{"formula": "CHNH dissociation into CH and NH on the Al-terminated (110) surface of γ-TiAl", "xc": "optB88-vdW//rev-vdW-DF2", "remark": "not checked against measurements", "reaction energy (each species adsorbed separately) [eV]": -1.37}
{"formula": "an isolated pair of neutral N and Tl atoms", "case": "lowest electronic state found, relative to the separate atoms", "xc": "scalar-relativistic CCSD(T)", "remark": "not checked against measurements", "interaction energy (0.2 Å apart) [eV]": 8914.8, "interaction energy (0.25 Å apart) [eV]": 5544.2, "interaction energy (0.3 Å apart) [eV]": 3611.5, "interaction energy (0.35 Å apart) [eV]": 2432.8, "interaction energy (0.4 Å apart) [eV]": 1702.5, "interaction energy (0.45 Å apart) [eV]": 1228.8}
{"formula": "non-crystalline InGaZnO₄ formed by cooling at 3 kelvin per picosecond", "case": "Zn atom (neighbours O at 1.92, 1.99, 1.99 and 2.11 Å; H at 1.88 Å; nearest metal Zn at 2.78 Å; 1.88 Å from the defect) at interstitial H (charge 0; as H on metal; nearest metals Zn at 1.8 Å, Zn at 1.9 Å, In at 2.5 Å, Ga at 2.8 Å and Zn at 3.4 Å)", "xc": "r²SCAN", "remark": "a learned potential made the glass; the structure isn't a minimum in HSE06; this form is never the stable one in HSE06", "net s spin on the atom (in its PAW sphere) [electrons]": -0.009, "net p spin on the atom (in its PAW sphere) [electrons]": 0.003, "net d spin on the atom (in its PAW sphere) [electrons]": 0.050}
{"formula": "breakdown of Al(CH₃)₃Cl already adsorbed on ruthenium (0001) into Al(CH₃)₂Cl* and CH₃*", "xc": "harmonic transition-state theory on optB88-vdW//rev-vdW-DF2", "remark": "the same calculation in rev-vdW-DF2 missed its lab check on barriers; a bond is so stretched that an adsorbate may be little more than its pieces; the path may not begin at the reactant's pose; only an estimate, as no saddle converged; further bonds break past the saddle", "log10 of the forward rate constant in s⁻¹ (200 °C)": 0.3, "log10 of the forward rate constant in s⁻¹ (300 °C)": 2.6, "log10 of the forward rate constant in s⁻¹ (400 °C)": 4.2}
{"formula": "aqueous half-reaction [Cu(C2H6O7P2)(H2O)3] + e⁻ ⇌ [Cu(C2H6O7P2)(H2O)2]⁻ + H2O", "case": "ligand, in any protonation state: 1-hydroxyethane-1,1-diphosphonate", "xc": "PBE0-D3(BJ)/SMD//B3LYP-D4 with 12 explicit outer waters", "remark": "the method's mean absolute error on like measurements is 0.19 V", "standard reduction potential vs SHE [V]": 0.20}
{"formula": "beta-N₄Si₃", "case": "Cr in an interstitial position (Crᵢ)", "xc": "HSE06", "remark": "a lower state may be missing; less sure for a partly filled d or f shell; the host's gap may be too narrow; this method missed its lab check", "transition level above valence band (+2/+1) [eV]": 1.76, "transition level below conduction band (+2/+1) [eV]": 4.00, "transition level above valence band (+1/-1) [eV]": 5.14, "transition level below conduction band (+1/-1) [eV]": 0.62, "transition level above valence band (-1/-3) [eV]": 5.34, "transition level below conduction band (-1/-3) [eV]": 0.42}
{"formula": "tetragonal PbTiO3", "sg": "P4mm", "case": "As on O's site, on the 1b site with 1 Ti neighbours at a mean 1.76 Å", "xc": "r2SCAN with HSE06 band edges", "remark": "a charge may not be stable; this method missed its lab check on levels", "zero phonon line (electron capture at charge 0) [eV]": 1.56, "relaxation energy (electron capture at charge 0) [eV]": 0.53, "mean phonon energy (electron capture at charge 0) [meV]": 46, "lower bound on the Huang Rhys factor (electron capture at charge 0)": 11.5, "classical barrier to nonradiative capture (electron capture at charge 0) [eV]": 0.49, "emission width at 300 K (electron capture at charge 0) [eV]": 0.44}
{"formula": "bare Ir(111)", "case": "surface Ir atom (bonded to H and 9 Ir; 0.1 Å above the adsorbate-free surface's top heavy atom) beside reacted HI (split into I (on Ir) and H (on Ir)), coverage 0.98 per nm²", "xc": "r2SCAN ΔSCF on r2SCAN+rVV10 geometries", "remark": "its lab check passed, but had no case like this; other products may be lower", "core-level Ir 4f7/2 binding energy (from the Fermi level, calibrated to one measured line) [eV]": 60.53, "core-level Ir 4f7/2 binding-energy shift (relative to the substrate's own line) [eV]": -0.28, "initial-state part of the Ir 4f7/2 shift (relative to the substrate's own line) [eV]": -0.45, "final-state (screening) part of the Ir 4f7/2 shift (relative to the substrate's own line) [eV]": 0.17}
{"formula": "Cu3Ti-type Cu₃Sn", "case": "with the a axis shorter than b", "xc": "r2SCAN + SOC + Boltzmann transport", "remark": "the same calculation in r2SCAN missed its lab check", "phonon-limited resistivity at 295 K (along a) [μΩ cm]": 5.48, "phonon-limited resistivity at 295 K (along b) [μΩ cm]": 6.34, "phonon-limited resistivity at 295 K (along c) [μΩ cm]": 7.05, "phonon-limited resistivity at 295 K (averaged over directions) [μΩ cm]": 6.22}
{"formula": "unpassivated silicon (100) in the p(2×2) tilted-dimer structure", "case": "F atom (bonded to C; one of 6 alike) of intact adsorbed hexafluorobutadiene, coverage 0.85 per nm²", "xc": "r2SCAN on r2SCAN+rVV10 geometries", "Bader charge of F (ground state) [e]": -0.66, "Bader charge of F (with the core hole, counting its charge) [e]": 0.05, "adsorbate's gain of Bader electrons with the core hole (which overstates the charge transfer)": 0.38, "range of the initial-state F 1s shifts over the like atoms (highest less lowest) [eV]": 0.27}
{"formula": "α-cristobalite SiO₂(101) (4.9 single silanols per nm²) with adsorbed SiHCl₃", "case": "coverage 0.61 per nm², intact", "xc": "rev-vdW-DF2//r2SCAN+rVV10", "remark": "the same calculation in r2SCAN+rVV10 missed its lab check", "adsorption energy (negative if bound) [eV]": -0.38}
{"formula": "molecule of O₂ occupying an interstice of the amorphous Ga₂O₃ network", "case": "at a site beside a void where it rests at charge 0 as a triplet O2 molecule, with O bonded to no metal, and O bonded to no metal", "xc": "DD-PBE0", "remark": "a learned potential made the glass; not checked against measurements, and a related check on crystals missed; one site in one model", "effective correlation energy U [eV]": -0.02}
{"formula": "clean monoclinic HfO₂(-111) surface", "case": "surface Hf atom (bonded to 6 O, and to O of the adsorbate; 0.8 Å below the adsorbate-free surface's top heavy atom; one of 2 alike) beside reacted hexafluoroacetylacetone (enol) (split into C5HF6O2 (on Hf) and H (on O)), coverage 0.76 per nm²", "xc": "r2SCAN on r2SCAN+rVV10 geometries", "remark": "other products may be lower", "Bader charge of Hf (ground state) [e]": 2.67, "Bader charge of Hf (with the core hole, counting its charge) [e]": 2.82, "range of the initial-state Hf 4f7/2 shifts over the like atoms (highest less lowest) [eV]": 0.27}
{"formula": "gas-phase ion-pair formation e⁻ + borazine → H5B3N3⁺ (SMILES [B]1NBNBN1) + H⁻ + e⁻", "xc": "PBE0-D3(BJ)//ωB97X-D3(BJ)", "remark": "not checked against measurements", "thermochemical threshold energy at 0 K [eV]": 10.62}
{"formula": "amorphous Al2O3 on amorphous Si3N4", "case": "Si atom (bonded to 4 N at 1.68 to 1.73 Å; 4.8 Å into the amorphous Si3N4 from the interface) in a stack", "xc": "r2SCAN ΔSCF on HSE06 geometries", "remark": "atoms' shifts narrowly missed their lab check; one small model of the interface; the frozen core made Si's shifts 12% too large in test molecules", "core-level Si 2p binding-energy shift (relative to the mean line inside the amorphous Si3N4) [eV]": -0.49}
{"formula": "missing O atom near the interface of a SiO₂ film on Si(110)", "case": "3.4 Å into the amorphous SiO2 from interface 2, at a site bonded to 2 Si, Fermi level at the VBM of Si, against O2 molecules", "xc": "HSE06", "remark": "one site in one model; probably a metastable form; not checked against measurements", "formation energy (charge +1) [eV]": 6.28}